{"compound": "Ag-Pt-Al-Ga compound AgPt3AlGa", "space_group": "No. 26", "method": "MS-B86bl", "remark": "doubtful: it includes the strain energy of another functional's geometry", "ΔE_mix vs. Pmc21 Ag4AlGa and Pmc21 Pt4AlGa [meV atom⁻¹]": -45.62}